DFT results

Crystal; Space group; System; Method; Remark; Result
a regular Si-Si bond with added H and F near the interface of Si4O5N2 on Si(001); -; 1.0 Å into the Si from interface 1; DFT-HSE06; "one site in one model; its rebonding leaves an atom further out short of a bond; the defect moves or rebonds away from this site"; "M_tot (spin) for charge state +1 1 Bohr magnetons; max. Hirshfeld spin per atom (Si, q = +1) 0.47 Bohr magnetons"
bare monoclinic ZrO2(-111); -; "N atom (bonded to 2 C and Sn, and to Zr of the surface; one of 2 alike) of intact adsorbed Sn(NMe2)4, coverage 0.75 per nm²"; HSE06 ΔSCF on r2SCAN+rVV10 geometries; not checked against measurements; shift in N 1s binding energy from that of N bonded to 2 C and Sn in tetrakis(dimethylamido)tin(IV) vapour -0.39 eV
missing sulfur atom with 2 added fluorine atoms near the monolayer-MoS2/amorphous-HfO2 interface; -; distance to interface 1 = 1.5 Å, in 1L-MoS2; HSE06+D3(BJ); one site in one model; "M_tot (spin) for charge state -3 1 Bohr magnetons; max. Hirshfeld spin per atom (Mo, q = -3) 0.62 Bohr magnetons"
HZO; Pc; Au replacing Hf (Au_Hf), polar orthorhombic phase, Hf and Zr in alternate (001) planes, charge -2, spin 1/2, about C1 symmetry, nucleus: Hf with 7 O at 2.05 to 2.26 Å, 3.68 Å from the atom with the most spin; PBEsol on HSE06 geometries; "hardly checked against measurements for such a metal; the isotropic part lacks core polarization"; "Hf-177 isotropic HFCC 2.64 MHz; ¹⁷⁷Hf dipolar HFC A_dip (A∥ = A_iso + 2A_dip) 0.64 MHz"
niobium trialuminide; I4/mmm; Cl interstitial (Cl_i), in equilibrium with Cl2 at 1 bar, compound phases excluded; RPBE on rescaled r2SCAN geometries; not checked against measurements; "common logarithm of the equilibrium Cl-to-host atom ratio in solid solution at 100 °C -74.3; common logarithm of the equilibrium Cl-to-host atom ratio in solid solution at 400 °C -43.0; common logarithm of the equilibrium Cl-to-host atom ratio in solid solution at 800 °C -28.5"
a-InGaZnO (In:Ga:Zn = 1:3:6); -; "O atom (of a hydroxyl; neighbours Zn at 1.98 Å (which has 4 O), Zn at 2.05 Å (4 O), Zn at 2.08 Å (4 O); H at 0.997 Å; 1.0 Å from the defect) at interstitial H (charge +1; as a hydroxyl; nearest metals Zn at 2.4 Å, Zn at 2.4 Å, Zn at 2.5 Å, Ga at 2.6 Å and Zn at 2.6 Å)"; r2SCAN ΔSCF; "a learned potential made the glass; without the cell's charged background, about 0.2 eV higher per unit of positive charge"; ΔBE(O 1s) relative to the O mean in the defect-free film 1.15 eV
interstitial B at the coincidence interface of Al3Sc(111) with O-terminated α-quartz SiO2(0001); -; one solute atom per 0.87 nm², matched at 3:4 surface cells, rotated by 30°, SiO2 strained by 1.7% and 1.7%; DFT-PBEsol; "the same calculation in r2SCAN missed its lab check; an idealized interface, with no sites tried inside the SiO2; the partner has distorted; depends on the coverage, as the displaced atoms near their own image; the fracture surfaces are metastable; may depend strongly on the coverage; a lower structure may exist; the conductor would break within itself first; the bare oxygen-rich face may have a lower form"; Δ(2γ_int) per solute atom in the Rice-Wang model, solute on the Al3Sc fracture surface (negative = embrittling) 0.73 eV
α-gallium(III) nitride; -; Fe-Ca pair (Fe_Ga–Ca_Ga), charge +1, spin 5/2, about Cs symmetry, nucleus: Ca with 4 N at 2.20 to 2.31 Å, part of the defect, 3.2 Å from the atom with the most spin; r2SCAN on HSE06 geometries; "the ground state is unsure; the isotropic part lacks core polarization"; "isotropic ⁴³Ca hyperfine coupling a -1.49 MHz; anisotropic ⁴³Ca hyperfine constant b (A∥ = a + 2b) -1.09 MHz"
Al6Re; Cmcm; 0.2 at% Re above stoichiometry; PBEsol + dilute-defect thermodynamics; "the same calculation in r2SCAN missed its lab check on diffusion in compounds; a lower path may exist; may depend on the cell's size"; effective E_a of diffusion by the divacancy mechanism at 300 °C, a direction, sum of formation and migration energies 6.79 eV
rhombohedral BaTiO3; R3m; Mo on Ba's site; r2SCAN with HSE06 band edges; "less sure for a partly filled d or f shell; a charge may not be stable; the host's gap is unsure"; "(+4/+3) level relative to the valence band maximum 2.06 eV; (+4/+3) level's depth below the conduction band minimum 1.90 eV; (+3/+2) level relative to the valence band maximum 2.21 eV; (+3/+2) level's depth below the conduction band minimum 1.75 eV"
BAs (F-43m) with Ge on 6.25% of the As sites (2.3×10²¹ cm⁻³); -; periodic array of neutral dopants, at the undoped r2SCAN lattice; DFT-r2SCAN; not checked against measurements; "mean Δa/a_0 (free cell) 0.001 %; Δa/a per unit doping concentration 0.00 Å3; calculated E_g(strained) − E_g(unstrained) for the dopant-induced lattice strain alone 0.000 eV"
6L WS2 with AbA-BcB-CaC-AbA-BcB-AbA stacking; -; site order: bottom to top, uppercase = anion; optB86b-vdW; "not checked against measurements; this method probably binds layers somewhat too strongly"; binding energy per pair of adjacent layers 25.14 meV/Å^2
Pca2_1 Hf0.5Zr0.5O2 (001) slab in vacuum (6 cation layers); -; polar axis c, Hf and Zr in alternate planes, 1×2 cell, with 2 × (OH⁻ added on the positive face and H⁺ added on the negative face), doped with 1 Ta for Hf and 1 N for O per 53 Å² cell, dopants in the middle layers; r2SCAN+rVV10; not checked against measurements; "average ECN of Ta 6.7; avg. bond length (Ta) 2.058 Å; average q_Bader(Ta) 2.94 e; mean cation CN of N 4; avg. bond length (N) 2.140 Å; average q_Bader(N) -1.65 e"
reaction Ni(CH2CHCH2)2* → Ni(CH2CHCH2)(CH2CCH2)* + H* on Ni-terminated δ-Ni2Si(100) (axes b < a < c) precovered with 8.6 SiCl per nm²; -; 1.05 nm² of surface per periodic cell; harmonic transition-state theory on r2SCAN+rVV10//rev-vdW-DF2; "the same calculation in rev-vdW-DF2 missed its lab check on clean surfaces' barriers; the layer has a lower arrangement that the search missed; the surface itself rearranges; the layer rearranges into a higher form than its reference, and a lower one may exist; the barrier may be too low, as DFT didn't follow the whole path"; "log10 of the forward rate constant in s⁻¹ at 200 °C -42.0; log10 of the forward rate constant in s⁻¹ at 300 °C -32.8; log10 of the forward rate constant in s⁻¹ at 400 °C -26.4; log₁₀ of the reaction probability per gas-surface collision at 300 °C, without blocking by the layer -45.2"
an adatom of Al on free-standing monolayer arsenene (buckled honeycomb); -; -; rev-vdW-DF2; such values missed their lab check; "(+1/0) level relative to the valence band maximum 0.60 eV; (+1/0) level's depth below the conduction band minimum 0.96 eV; vacuum-referenced (+1/0) charge transition level -4.89 eV; (0/-1) level relative to the valence band maximum 1.37 eV; (0/-1) level's depth below the conduction band minimum 0.19 eV; vacuum-referenced (0/-1) charge transition level -4.12 eV"
O vacancy near the interface of SiO2 on the polar faces of 4H-SiC; -; in a-SiO2 0.7 Å from interface 2, the C-face 4H-SiC(000-1)/a-SiO2 interface; HISS; "one site in one model; one charge is only metastable; the same calculation in HSE06 missed its lab check"; "(+1/0) charge transition level above the VBM of 4H-SiC -0.26 eV; (0/-1) charge transition level above the VBM of 4H-SiC 4.42 eV"
near-interface oxygen vacancy in a-La2O3/a-SiO2; -; at a depth of 0.1 Å in amorphous SiO2 from interface 2, with 2 La and 1 Si nearest neighbors, E_F = E_VBM of a-La2O3, relative to molecular O2; HISS; "one site in one model; not converged with the cell's size; not checked against measurements"; "formation energy of the defect with charge q = +1 2.39 eV; formation energy of the defect with charge q = 0 5.58 eV"
amorphous Al2O3 on amorphous SiO2; -; "O atom (bonded to 2 Si at 1.62 to 1.63 Å with an angle of 136°; 4.8 Å from the defect's centre; 2.6 Å into the amorphous SiO2 from the interface) at an O vacancy (charge 0; 4.8 Å into the amorphous SiO2 from the interface) in a stack"; PBEsol ΔSCF on HSE06 geometries; "atoms' shifts narrowly missed their lab check; one small model of the interface"; "O 1s binding energy shift with respect to the same atom without the defect -0.06 eV; initial-state contribution to the O 1s core-level shift relative to the same atom without the defect -0.02 eV; ΔE_B^final(O 1s), screening term only, vs. the same atom without the defect -0.04 eV"
HfSiO4; I41/amd; Ni on Hf's site, in its lowest form at each charge; DFT-r2SCAN; not checked against measurements; "(-1/-2) level relative to the valence band maximum 1.31 eV; pressure dependence of the (-1/-2) level above E_V, d(E_T − E_V)/dP 30 meV/GPa; pressure coefficient of the energy separation from the (-1/-2) level up to the CBM -5 meV/GPa"
nickel interstitial in amorphous Zr2Al2O7; -; averaged over the lowest-energy site in each cell; DD-PBE0 on r2SCAN geometries; "not checked against measurements; a learned potential made the glass; charge or spin leaves the guest in some cells; an electronic state is unsure"; "(+1/0) level relative to the valence band maximum 4.76 eV; (0/-1) level relative to the valence band maximum 4.89 eV"
monoclinic hafnia; P21/c; W interstitial (W_i), total spin moment of 1 μB in the -3 charge state and 0 μB in the -4 charge state; HISS; "one charge is never the lowest (negative U); such values missed their lab check"; "lattice relaxation energy in charge state -3, starting from the relaxed structure of charge state -4 0.90 eV; Huang–Rhys factor in charge state -3, starting from the geometry of charge state -4 40; ħω_eff, charge state q = -3, along the -3/-4 configuration coordinate 17 meV; lattice relaxation energy in charge state -4, starting from the relaxed structure of charge state -3 1.23 eV; Huang–Rhys factor in charge state -4, starting from the geometry of charge state -3 60; ħω_eff, charge state q = -4, along the -3/-4 configuration coordinate 17 meV"
amorphous Ga-Zn-O with Ga:Zn = 1:1; -; "Ga atom (neighbours O at 1.84, 1.85, 1.89 and 1.94 Å; nearest metal Zn at 3.00 Å; 4.5 Å from the defect) at an O vacancy holding one H (charge 0; as H on metal; the missing O was bonded to 1 Ga and 3 Zn; nearest metals Zn at 1.9 Å, Zn at 2.1 Å, Ga at 2.1 Å, Zn at 3.0 Å and Ga at 3.3 Å)"; DFT-r2SCAN; "not checked against measurements; a learned potential made the glass; the structure isn't a minimum in HSE06; it may ionize in a larger cell; this method's Ga and In couplings were 30 to 70% too small in two measured radicals; the isotropic part lacks core polarization; this form is never the stable one in HSE06"; "isotropic hyperfine parameter for ⁶⁹Ga 164 MHz; ⁶⁹Ga principal hyperfine coupling (smallest in magnitude) 163 MHz; gallium-69 principal hyperfine parameter A of intermediate magnitude 163 MHz; ⁶⁹Ga hyperfine coupling A_zz (largest-magnitude principal value) 165 MHz"
hydroxylated hexagonal La2O3(0001) surface with 10.0 OH/nm²; -; band of the O-H stretch of OH bonded to three La (2 modes per cell) at the reacting site before the step O-H* + SiMe3(NMe2) → O-SiMe3* + HNMe2, cell covering 1.2 square nanometres; r2SCAN+rVV10; "not checked against measurements; one of several forms of this termination"; per-cell infrared absorption intensity for light polarized normal to the surface 12 km/mol
Si0.5Ge0.5(100)-(2×1):Cl with one Cl per dimer atom; -; Xe atom (no bond to the surface) of reacted XeF2 (split into Xe (with no bond to the surface), F (on Ge and Si) and F (on Si)), adsorbed at a surface density of 0.82 × 10¹⁴ per cm²; HSE06 ΔSCF on r2SCAN+rVV10 geometries; "its lab check passed, but had no case like this; one random arrangement of the alloy; other products may be lower"; BE(Xe 3d5/2) relative to E_vac of the surface prior to adsorption (single-line experimental calibration) 675.37 eV